DFT results

Task: estimate the r2SCAN, harmonic result for monoclinic CO5Ti4 (C2/m).
Answer: highest optical phonon frequency at the Gamma point calculated with r2SCAN without LO/TO splitting 716 cm⁻¹, most negative vibrational frequency with the r2SCAN meta-GGA (0 if all frequencies are real) -147 cm⁻¹, softest optical mode frequency at the Γ point (r2SCAN, negative for an unstable mode) 63 cm⁻¹, r²SCAN maximum phonon frequency ω_max 716 cm⁻¹ and softest cell-doubling zone-boundary phonon in r2SCAN (imaginary frequencies given as negative) -147 cm⁻¹